{"formula": "hexagonal SrNiO3", "case": "-3% [1-100] uniaxial strain", "xc": "r²SCAN", "remark": "doubtful", "hole eff. mass (directional harmonic avg.) [m_e]": 3.974}
{"formula": "CsSrCO3F", "sg": "P-6m2", "case": "-3% biaxial strain in the (11-20) plane", "xc": "GLLB-SC", "remark": "doubtful", "hole eff. mass (directional harmonic avg.) [m_e]": 2.542}
{"formula": "CdB2O4", "sg": "I4/m", "xc": "TASK", "hole eff. mass (directional harmonic avg.) [m_e]": 1.981}
{"formula": "BeCd2SeTe2", "sg": "Imm2", "case": "constrained to the BeZn2SeTe2 lattice", "xc": "PBEsol", "remark": "doubtful", "hole eff. mass (directional harmonic avg.) [m_e]": 0.244}
{"formula": "Rb2CaMgBi2", "sg": "P-4m2", "xc": "LDA (VWN)", "hole eff. mass (directional harmonic avg.) [m_e]": 0.692}
{"formula": "GeSc2Te4", "sg": "I-4", "xc": "r²SCAN", "hole eff. mass (directional harmonic avg.) [m_e]": 0.677}
{"formula": "Pb2SSe", "case": "sheet, -0.8% biaxial strain in its plane", "xc": "r²SCAN", "remark": "doubtful", "hole eff. mass (directional harmonic avg.) [m_e]": 0.206}
{"formula": "Ga6S2OSe6", "sg": "Imm2", "xc": "PBEsol", "remark": "doubtful", "hole eff. mass (directional harmonic avg.) [m_e]": 0.558}
{"formula": "CdTiN2", "sg": "I4_1/amd", "xc": "mBEEF", "remark": "doubtful: the gap is so narrow that the bands may be inverted", "hole eff. mass (directional harmonic avg.) [m_e]": 0.607}
{"formula": "TlNbOBr4", "sg": "C2", "case": "(010) in-plane biaxial strain of -0.8%", "xc": "LDA", "hole eff. mass (directional harmonic avg.) [m_e]": 0.571}
{"formula": "KNbO3", "sg": "P4mm", "case": "+1.8% shear strain between [110] and [001]", "xc": "r²SCAN", "remark": "doubtful", "hole eff. mass (directional harmonic avg.) [m_e]": 1.502}
{"formula": "CdGeO3", "sg": "R-3c", "xc": "r²SCAN", "hole eff. mass (directional harmonic avg.) [m_e]": 1.916}
{"formula": "RbKAuAs", "sg": "P21/m", "xc": "PBEsol", "remark": "doubtful", "hole eff. mass (directional harmonic avg.) [m_e]": 1.508}
{"formula": "PdS2Br6", "sg": "P-1", "case": "2 GPa", "xc": "r²SCAN+rVV10", "remark": "doubtful", "hole eff. mass (directional harmonic avg.) [m_e]": 0.678}
{"formula": "Zn3InAlSe6", "sg": "R3", "case": "(0001) in-plane biaxial strain of +3%, no out-of-plane cell relaxation", "xc": "r²SCAN+D3(BJ)", "hole eff. mass (directional harmonic avg.) [m_e]": 0.541}
{"formula": "cubic double perovskite Ba2YNbO6", "xc": "WC", "remark": "doubtful", "hole eff. mass (directional harmonic avg.) [m_e]": 1.462}
{"formula": "ScGaMgO4", "sg": "R3m", "xc": "r²SCAN", "remark": "doubtful", "hole eff. mass (directional harmonic avg.) [m_e]": 1.454}
{"formula": "In2GaAlN4", "sg": "Imm2", "case": "(001) in-plane biaxial strain of +1%", "xc": "r²SCAN", "hole eff. mass (directional harmonic avg.) [m_e]": 0.734, "strain-induced change in total energy [meV/atom]": 1.405, "mean in-plane stress (negative in compression) [GPa]": 1.804}
{"formula": "CHI3", "sg": "P6_3", "case": "3 GPa", "xc": "LDA", "hole eff. mass (directional harmonic avg.) [m_e]": 0.476}
{"formula": "Na2AlBSe4", "sg": "I-4", "xc": "PBEsol", "hole eff. mass (directional harmonic avg.) [m_e]": 0.470}
{"formula": "Hf3ZrO8", "sg": "I-42m", "case": "-1% biaxial strain in the (001) plane", "xc": "PBEsol", "remark": "doubtful", "hole eff. mass (directional harmonic avg.) [m_e]": 1.248}
{"formula": "Te2As2Se", "sg": "R-3m", "xc": "rev-vdW-DF2", "remark": "doubtful: the gap is so narrow that the bands may be inverted", "hole eff. mass (directional harmonic avg.) [m_e]": 0.172}
{"formula": "LiAg2TaSe4", "sg": "I-4", "xc": "SOGGA", "hole eff. mass (directional harmonic avg.) [m_e]": 0.768}
{"formula": "K4NaLiB2P4", "sg": "Cm", "xc": "PBEsol", "hole eff. mass (directional harmonic avg.) [m_e]": 1.068, "median energy of optical transitions [eV]": 3.969}